First-principles data

According to r²SCAN, Mn₂Pd₅Pt₅ [C2/m, no. 12] has an electronic DOS at the Fermi energy of 0.83 per eV per atom.
At the r²SCAN level, SrGeP₂ [C2/c, no. 15] shows an average electron effective mass of 0.52 m0.
At the r²SCAN level, Ag3HfF8 [Pm-3m] shows a slope of ln(magnetic moment) vs. ln(volume) of 0.06 and a hydrostatic bulk modulus of 92.7 GPa.
At the r²SCAN+U level, CaLaAgFeO₆ [Pc, no. 7] shows a V_zz at the Ag nucleus of -10.8 ×10²¹ V/m², a η_Q(Ag) of 0.21, a V_zz at the Ca nucleus of -2.01 ×10²¹ V/m², a η_Q(Ca) of 0.34, a modulus of the calcium nuclear quadrupole coupling e²Qq/h of 1.98 MHz and a highest NQR transition frequency for Ca of 0.419 MHz.
At the r²SCAN level, Sc₄RhGa₂Al [R3̄m, no. 166] shows an electronic DOS at the Fermi energy of 0.40 per eV per atom.
According to r²SCAN, Nb6PtAg [Pm-3] has a reflectivity at 450 nm of 66 %, a reflectivity at 550 nm of 65 %, a reflectivity at 633 nm of 65 % and a reflectivity at 650 nm of 65 %.
At the r²SCAN level, CaAu₄Ga₂ [I4/mmm, no. 139] shows a bare Drude plasma energy of 5.77 eV, a minimum unscreened ħω_p over polarizations of 5.22 eV, a lowest plasmon frequency of 10.73 eV, a quasi-static Q_LSPR (−ε_1/ε_2) at 633 nm of 1.1, an opaque-surface solar absorptance α_sol of 25 % and a daylight transmission at 10 nm thickness of 25 %.
At the r²SCAN+rVV10 level, C₁₃H₁₈BrNO₂ [P1̄, no. 2] shows an energy above the hull (EAH) of 159 meV atom⁻¹, an E_coh of 4.63 eV atom⁻¹ and a D_calc of 1.59 g/cm³.
According to r²SCAN+U, perovskite gadolinium manganite has an elastic stiffness C11 of 204 GPa, an elastic stiffness C12 of 143 GPa, an elastic stiffness C13 of 107 GPa, an elastic stiffness C22 of 294 GPa, an elastic stiffness C23 of 128 GPa and an elastic stiffness C33 of 262 GPa.
At the r²SCAN+rVV10 level, BaYTe₂ [R3m, no. 160] shows a closest Y–Te contact distance of 3.08 Å and a closest Ba–Te contact distance of 3.41 Å.
According to r²SCAN+rVV10, C2H8BrN [C2/c] has an average Bader charge of C of 0.25 e, an average Bader charge of H of 0.17 e, an average Bader charge of N of -1.12 e and an average Bader charge of Br of -0.74 e.
At the r²SCAN level, NiRh2Ir9 [P4/mmm] shows a computed energy band gap of 0.00 eV.
At the r²SCAN level, the 99Ru Mössbauer spectrum of Ba₃BiRuIrO₉ [Cc, no. 9] shows an isomeric shift of ruthenium referred to Ru metal of 0.00 mm/s, a Mössbauer quadrupole coupling of ruthenium of 0.16 mm/s and a V_zz at the Ru nucleus of 2.08 ×10²¹ V/m².
At the r²SCAN level, Ta₂PtC [R3̄m, no. 166] shows an average Bader charge of Ta of 1.62 e, an average Bader charge of Pt of -1.19 e and an average Bader charge of C of -2.05 e.
At the r²SCAN+U level, SrMnIrO₆ [P312, no. 149] shows a Mn 3d orbital occupancy per atom of 4.8, a DOS-weighted average of E − E_VBM over occupied Mn 3d states of -4.31 eV, an Ir 5d orbital occupancy per atom of 6.0, a DOS-weighted average of E − E_VBM over occupied Ir 5d states of -5.00 eV, an O 2p orbital occupancy per atom of 4.9 and a DOS-weighted average of E − E_VBM over occupied O 2p states of -3.28 eV.
According to r²SCAN, BaRhCu [P-6m2] has an average QTAIM atomic volume of Ba of 26.5 Å3, an average QTAIM atomic volume of Rh of 26.2 Å3 and an average QTAIM atomic volume of Cu of 19.1 Å3.
According to r²SCAN, YCo₃Si₇ [R3̄c, no. 167] has a shear modulus of 128 GPa, an elastic modulus of 305 GPa, a Poisson's ratio ν of 0.19, a D_calc of 5.27 g/cm³, a hydrostatic bulk modulus of 165 GPa and an elastic anisotropy (universal index) of 0.06.
At the r²SCAN+rVV10 level, NaSrTmCl6 [P-31c] shows a Tm 5d orbital occupancy per atom of 1.7, a Cl 3p orbital occupancy per atom of 5.6 and a DOS-weighted average of E − E_VBM over occupied Cl 3p states of -1.25 eV.
According to r²SCAN, PrPt [Pnma, no. 62] has a reflectivity at 450 nm of 51 %, a reflectivity at 550 nm of 46 %, a reflectivity at 633 nm of 42 % and a reflectivity at 650 nm of 42 %.
At the r²SCAN level, ZrPtZn₅ [P4/mmm, no. 123] shows a plasma frequency of 4.82 eV, a Fermi velocity v_F (rms) of 6.94 ×10⁵ m/s, a ρ_0λ product of 15.4 ×10⁻¹⁶ Ω m², a minimum plasma frequency of 4.66 eV, a largest principal value of ω_p of 5.12 eV and a resistivity × MFP along the best axis of 13.4 ×10⁻¹⁶ Ω m².
At the r²SCAN+rVV10 shifted to the HSE06 gap level, AgIn₂AsS₂ [I4̄m2, no. 119] shows a static index of refraction (electronic only) of 2.85, an electronic dielectric constant of 8.10, an index of refraction at 589 nm of 2.87, a Δn(λ → ∞) of 0.030, a refractive-index anisotropy at 589 nm of 0.090 and a direct absorption onset at α = 1 μm⁻¹ of 0.82 eV.
At the r²SCAN level, Sc₂Ru₅SiB₂ [P4/mbm, no. 127] shows a maximum ρλ over the transport axes of 18.1 ×10⁻¹⁶ Ω m².
According to r²SCAN, ordered Ge₀.₃₁₂₅Si₀.₆₈₇₅ [P1, no. 1] has a K/G of 1.36, a P-wave velocity V_P of 7.26 km s⁻¹, a S-wave velocity V_S of 4.42 km s⁻¹, an average elastic wave velocity v_m of 4.89 km s⁻¹, a Debye temperature θ_D of 528 K and a minimal lattice thermal conductivity (k_min) of 1.2 W/(m·K).
According to r²SCAN, Ca₃Ni₇Cu₂ [R3̄m, no. 166] has a V_zz at the Cu nucleus of -4.86 ×10²¹ V/m², a η_Q(Cu) of 0.00, a modulus of the copper nuclear quadrupole coupling e²Qq/h of 25.8 MHz and a highest NQR transition frequency for Cu of 12.9 MHz.